{"compound": "first TS of the aqueous Zn(OH)(H2O)2-SeH + HBr reaction (Zn-Se bond breaking, cluster model of ZnSe)", "system": "3 further explicit waters, etchant at 1 mol/L, its parts already together, a path on which the metal first binds the new group; at this point: Zn-Br forms", "method": "ωB97M-V/SMD//B3LYP-D4", "Zn-Se WBO (bond to leaving group)": 0.41, "intrinsic atomic orbital (IAO) charge on the Zn center [e]": 1.44, "net atomic charge of the leaving Se from IAO population analysis [e]": -0.78, "Zn-Br Wiberg bond order (forming bond)": 0.06}
{"compound": "Si on Ga's site with added H near the interface of Al2O3 on GaN(0001)", "system": "in the GaN, 6.1 Å away from interface 1 with Al2O3, gallium face (0001)", "method": "DFT (r2SCAN)", "remark": "one site in one model; shallow levels aren't counted; the passivant doesn't stay bonded at the defect", "stable defect charge at EF − EV = 0, with EV that of GaN [e]": 2, "thermodynamically stable charge state at EF = E_CBM in GaN [e]": 0.00}